First-principles data

crystal  space group  method  result  expt.
Na2Hg2O2ICl  Pmma, no. 51  DFT (PBE)  density 5.32 g/cm³; energy above competing phases 62 meV/atom; cohesive energy 2.38 eV/atom  -
KBa2Nb3O10  Amm2  HSE06 hybrid DFT  calculated least direct gap 2.63 eV  -
ZrNi2Si3  I4/mmm  r2SCAN meta-GGA  bulk modulus 173 GPa  -
Cs6AgSbTe  P-6, no. 174  HSE06 hybrid DFT  calculated band gap 1.01 eV  -
DyLuS3  R32, no. 155  r2SCAN meta-GGA  density 5.87 g/cm³; energy above competing phases 20 meV/atom  -
RbRa2Nb3O10  P4/mmm, no. 123  HSE06 hybrid DFT  magnetic moment 0.00 μB per atom  -
LaAc3Te6  R-3c, no. 167  r2SCAN+D4  formation energy -1.85 eV per atom  -
YCuS2  Pnma, no. 62  r2SCAN meta-GGA  formation energy -1.60 eV per atom  -
K2YIO6  Fm-3m  DFT (PBE)  volume 14.4 Å³ per atom  -
RhNbO4  Cmm2, no. 35  r2SCAN meta-GGA  magnetic moment 0.00 μB per atom  -
red HgI2  -  r2SCAN+rVV10  density 6.25 g/cm³; energy above competing phases -67 meV/atom; cohesive energy 1.54 eV/atom  density 6.3 g/cm³ (α (red, tetragonal)), cohesive energy 1.31 eV per atom (heats of formation)
C3H3S2Br  Cmcm, no. 63  r2SCAN+D4  density 1.97 g/cm³; energy above competing phases 153 meV/atom  -
Cs4Au3I13  Im-3, no. 204  r2SCAN+rVV10  formation energy -0.79 eV per atom  -
KMnS2  I-42d, no. 122  r2SCAN meta-GGA  density 2.75 g/cm³; energy above competing phases 77 meV/atom; cohesive energy 3.60 eV/atom  -
CaLu2HfO6  R3, no. 146  r2SCAN meta-GGA  formation energy -3.71 eV per atom  -
CsGaSe2  C2/c, no. 15  r2SCAN meta-GGA  volume 35.0 Å³ per atom  -